{"compound": "aluminium nitride (AlN)", "system": "C_{Al} defect, net spin 0 μB at charge -1 and 1 μB at charge -2, in a metastable form at charge -1", "method": "HSE06", "remark": "it has rearranged away from the named sites; one charge is never the lowest (negative U); one vibration describes it poorly; from an extrapolated curve; such values missed their lab check", "Huang Rhys factor (charge -2, from the geometry of charge -1)": 62}
{"compound": "monoclinic zirconium oxide", "space_group": "P2_1/c", "system": "Cl_{O}–v_{O} pair, charge 0, spin 1/2, on the O site with 3 Zr at a mean 2.09 Å and the O site with 3 Zr at a mean 2.09 Å, about C1 symmetry, nucleus: Zr with 5 O at 2.11 to 2.34 Å and 1 Cl at 2.42 Å, with the most spin", "method": "r2SCAN on HSE06 geometries", "remark": "hardly checked against measurements for such a metal; the orbital term is left out, and may be large; the isotropic part lacks core polarization; in a test radical the isotropic part was over 25% off the all-electron value", "axial ⁹¹Zr hyperfine coupling b (A∥ = a + 2b) [MHz]": 10.2}
{"compound": "α-Al2O3", "space_group": "R-3c", "system": "interstitial Fe, net spin 0 μB at charge +2 and 1 μB at charge +1, in a metastable form at charge +1", "method": "HSE06", "remark": "the spin is unsure; a lower electronic state was found; such values missed their lab check", "relaxation energy (charge +2, from the geometry of charge +1) [eV]": 1.61, "Huang Rhys factor (charge +2, from the geometry of charge +1)": 19, "effective phonon energy (charge +2, along the +2/+1 configuration coordinate) [meV]": 78, "relaxation energy (charge +1, from the geometry of charge +2) [eV]": 1.65, "Huang Rhys factor (charge +1, from the geometry of charge +2)": 20, "effective phonon energy (charge +1, along the +2/+1 configuration coordinate) [meV]": 76}
{"compound": "Ge substituting for Cu at the (211) twin boundary in θ-CuAl2", "system": "substituting for Cu 2.8 Å from the boundary plane, one solute atom per 0.74 nm²", "method": "r2SCAN", "remark": "not checked against measurements", "segregation energy from a substitutional site in bulk CuAl2 (negative if bound) [eV]": 0.33}
{"compound": "bare β-Mo2N(001)", "system": "ordered monolayer of the carboxylic acid C19H38O2 (R-COOH → RCOO* + ½ H2, R = octadecyl)", "method": "optB88-vdW on rev-vdW-DF2 geometries", "remark": "this kind of calculation missed its lab check; r2SCAN+rVV10's magnetism here may be an artefact", "packing density with the lowest energy per molecule (out of 3.69 and 5.54) [molecules/nm²]": 5.54}
{"compound": "rhombohedral lanthanum aluminum oxide", "system": "Cl_{i} defect", "method": "r2SCAN with HSE06 band edges", "remark": "a lower state may be missing; not converged with the cell's size; the guest may have taken a host atom's site; such peaks were too low in GaN", "emission peak if radiative (hole capture at charge -1) [eV]": 1.13}
{"compound": "niobium trialuminide (NbAl3)", "space_group": "I4/mmm", "system": "potassium diffusing by the vacancy mechanism, on Al's site, paired with a vacancy of Al", "method": "RPBE on r2SCAN geometries", "remark": "not checked against measurements", "solute-vacancy binding energy (positive if they attract) [eV]": 0.26}
{"compound": "(-111) crystal plane of beta-phase ZrF4, as a surface", "system": "ligand transfer F* + Hhfac → hfac* + HF, which hands hfac to a top Zr atom (originally bonded to 6 F), 1.80 nm² cell", "method": "r2SCAN+rVV10", "remark": "this method missed its lab check on barriers; the barrier may be largely the molecule's release from another site", "activation barrier (from the adsorbed state) [eV]": 0.86, "transition-state energy (relative to the separated reactants) [eV]": -0.19, "reverse barrier (from the adsorbed products) [eV]": 0.13, "overall barrier (largest rise from any state to a later one, desorption included) [eV]": 0.91}
{"compound": "W2C", "space_group": "P-31m", "system": "Fe on C's site, the lowest of the inequivalent sites, rich limits set by the pure elements or spontaneous vacancies, ignoring other compounds", "method": "RPBE on r2SCAN geometries", "remark": "not checked against measurements", "solution energy (W-rich, Fe from bulk Fe) [eV]": 3.34, "solution energy (C-rich, Fe from bulk Fe) [eV]": 3.44}
{"compound": "SiHI2* → SiI2* + H* on Si/Ti-terminated Ti5Si3(0001)", "method": "rev-vdW-DF2", "remark": "this method missed its lab check; the program warned about an electronic state", "activation barrier from the adsorbed reactant [eV]": 0.34}
{"compound": "a free-standing (101) film of 6 cation layers cut from tetragonal (P42/nmc) ZrO2", "system": "indexed on a 3.6 × 3.6 × 5.2 Å cell, with 2 H2O taken up on each face, doped with 1 Si for Zr per 45 Å² cell, dopants in the outermost cation layer", "method": "r2SCAN on r2SCAN+rVV10 geometries", "remark": "not checked against measurements; sensitive to the arrangement of H", "change on doping in the vacuum-level step (face near the dopants minus far face) [eV]": 0.09}
{"compound": "ligand substitution reaction [Fe(C6H5N3)(H2O)5]³⁺ + C6H5N3 → [Fe(C6H5N3)2(H2O)4]³⁺ + H2O in water", "system": "ligand, in any protonation state: benzotriazole", "method": "PBE0-D3(BJ)/SMD//B3LYP-D4 with 12 explicit outer waters", "remark": "the same calculation in ωB97M-V/SMD missed its lab check; the method's mean absolute error on like measurements is 3.3 log units", "log10 of the binding constant at 25 °C": 1.3}
{"compound": "aqueous etching of the Ge-Ge bond of a corner Ge(OH)-Ge on a ten-atom germanium cage capped with H (a cluster model of a (111) germanium face) by HF2⁻", "system": "3 further explicit waters, etchant at 1 mol/L, associative path", "method": "ωB97M-V/SMD//B3LYP-D4", "remark": "this method missed its lab check; no saddle was found, so a constrained structure stands in for it", "electronic energy of the second transition state relative to the separated reactants (Ge-Ge breaks and H transfer) [kJ/mol]": 53.5}
{"compound": "a free-standing (100) film of 6 cation layers cut from polar orthorhombic (Pca21) ZrO2", "system": "polar axis c, 1×2 cell, bare, doped with 1 Be for Zr and 1 O vacancy per 51 Å² cell, dopants in the middle layers", "method": "r2SCAN+rVV10", "remark": "not checked against measurements; the doped film is only metastable; includes a rearrangement of a face", "solution energy (taking up wurtzite BeO and giving off monoclinic ZrO2) [eV per Be]": 2.368, "magnitude of the change on doping in the vacuum-level step [eV]": 0.22}
{"compound": "reaction WF6* + H* → WF5* + HF* on Si-terminated tetragonal WSi2(112) precovered with 7.2 H per nm²", "system": "1.24 nm² cell", "method": "optB88-vdW//rev-vdW-DF2", "remark": "the same calculation in rev-vdW-DF2 missed its lab check on clean surfaces' barriers; the layer rearranges into a higher form than its reference, and a lower one may exist; only an estimate, as no saddle converged", "activation barrier from the separately adsorbed reactants [eV]": 2.52}
{"compound": "diamond-cubic Ge", "space_group": "Fd-3m", "system": "P on Ge's site next to a vacancy of Ge, at the measured lattice, charge -2, spin 1/2, about Cs symmetry, nucleus: Ge with 4 Ge at 2.45 to 2.49 Å, 4.33 Å from the atom with the most spin, mean of 2 alike", "method": "DD-PBE0 on HSE06 geometries", "remark": "probably depends on the cell's size; sensitive to the k-mesh; the isotropic part lacks core polarization", "isotropic ⁷³Ge hyperfine coupling a [MHz]": -7.80, "axial ⁷³Ge hyperfine coupling b (A∥ = a + 2b) [MHz]": -1.97}
{"compound": "gaseous Se(NMe2)", "system": "name: (dimethylamido)selenium", "method": "binary-encounter-Bethe (BEB) theory on G0W0 levels//ωB97X-D3(BJ)", "remark": "not checked against measurements", "total electron-impact ionization cross section at 50 eV [Å²]": 12.7, "total electron-impact ionization cross section at 70 eV [Å²]": 13.1, "total electron-impact ionization cross section at 100 eV [Å²]": 12.4, "total electron-impact ionization cross section at 200 eV [Å²]": 9.55, "total electron-impact ionization cross section at 500 eV [Å²]": 5.47, "total electron-impact ionization cross section at 1000 eV [Å²]": 3.28}
{"compound": "ordinary Si–Si bond with additional Cl in the vicinity of the interface of SiO2 with (001) silicon (model 3)", "system": "1.6 Å into the Si from interface 1", "method": "HSE06", "remark": "one site in one model; the passivant doesn't stay bonded at the defect; the defect moves or rebonds away from this site; not checked against measurements", "binding energy (positive if bound) relative to a free Cl atom (charge +1 before and after) [eV]": 2.66, "binding energy (positive if bound) relative to a free Cl atom (Fermi level at the VBM of Si) [eV]": 1.67}
{"compound": "A-type lanthanum(III) oxide", "system": "Al_{La}–v_{O} pair, charge -2, spin 1, on the O site with 4 La at a mean 2.39 Å, about C1 symmetry, nucleus: La with 6 O at 2.35 to 2.84 Å, 3.83 Å from the atom with the most spin", "method": "DD-PBE0 on HSE06 geometries", "remark": "hardly checked against measurements for such a metal; the ground state is unsure; probably depends on the cell's size; the orbital term is left out, and may be large; the isotropic part lacks core polarization", "isotropic ¹³⁹La hyperfine coupling a [MHz]": 57.4, "axial ¹³⁹La hyperfine coupling b (A∥ = a + 2b) [MHz]": 2.92}
{"compound": "undercoordinated Ge atom (three bonds to Si, one dangling bond) near the boundary between SiO2 and the (001) surface of relaxed Si0.75Ge0.25", "system": "0.5 Å into the Si0.75Ge0.25 from interface 2, total charge 0, reaction: Ge• + HF → Ge-F + H", "method": "RPBE", "remark": "one path at one site in one model; the released atom ends up bonded, not free; not checked against measurements", "energy of the initial state relative to the neutral dangling bond alone and HF in the gas [eV]": 0.32, "energy of the transition state relative to the neutral dangling bond alone and HF in the gas [eV]": 1.49}
{"compound": "gaseous GeH3Et", "system": "name: ethylgermane", "method": "G0W0@ωB97X-D3(BJ)//ωB97X-D3(BJ)", "remark": "not checked against measurements", "binding energy of occupied level 8 (counted from the highest, with levels of like energy grouped) [eV]": 20.7, "binding energy of occupied level 9 (counted from the highest, with levels of like energy grouped) [eV]": 24.4}
{"compound": "Al(N(CH3)2)2(acac) adsorbed on Al-terminated Ni2Al3(10-11)", "system": "acac: acetylacetonate", "method": "detailed balance with unit sticking on rev-vdW-DF2", "remark": "this method missed its lab check on binding energies", "log10 of the desorption rate constant in s⁻¹ (200 °C)": -15.5, "log10 of the desorption rate constant in s⁻¹ (300 °C)": -9.0, "log10 of the desorption rate constant in s⁻¹ (400 °C)": -4.5}
{"compound": "beta-gallia", "system": "v_{Ga}–H_{i} pair, on the Ga site with 4 O neighbours at a mean 1.84 Å, net spin 1 μB at charge +1 and 2 μB at charge 0, in a metastable form at charge +1", "method": "DD-r2SCAN", "remark": "may be a broken-symmetry spin state; one charge is never the lowest (negative U); the spin is unsure; the host also self-traps holes; such barriers missed their lab check, and real ones can be far lower", "Marcus capture barrier (hole capture at charge 0) [eV]": 0.02}
{"compound": "the reaction Ti(N(CH3)2)2(NH)Cl* → Ti(N(CH3)2)2(HCl)N* on N/Ti-terminated TiN(100)", "method": "harmonic transition-state theory on optB88-vdW//rev-vdW-DF2", "remark": "the same calculation in rev-vdW-DF2 missed its lab check on barriers; probably too high; no saddle, and the path may rise further", "log10 of the forward rate constant in s⁻¹ (200 °C)": -12.0, "log10 of the forward rate constant in s⁻¹ (300 °C)": -7.1, "log10 of the forward rate constant in s⁻¹ (400 °C)": -3.7}